{"formula": "amorphous InGaZnO4 cooled from the melt at 3 K/ps", "case": "In atom (neighbours O at 2.04, 2.08, 2.17, 2.17 and 2.32 Å; nearest metal In at 3.15 Å; 4.93 Å from the defect) at an O vacancy (charge +1; the missing O was bonded to 1 In, 1 Ga and 2 Zn; nearest metals Zn at 1.9 Å, Ga at 2.0 Å, In at 2.5 Å, Zn at 2.9 Å and Ga at 3.7 Å)", "xc": "r2SCAN", "remark": "not checked against measurements; a learned potential made the glass; this method's Ga and In couplings were 30 to 70% too small in two measured radicals; the isotropic part lacks core polarization; this form is never the stable one in HSE06", "¹¹⁵In hyperfine tensor average (Axx + Ayy + Azz)/3 [MHz]": 131, "smallest-magnitude principal value of the ¹¹⁵In hyperfine tensor [MHz]": 127, "principal ¹¹⁵In hyperfine coupling constant of intermediate magnitude [MHz]": 127, "strongest principal hyperfine coupling to the indium-115 nucleus [MHz]": 138}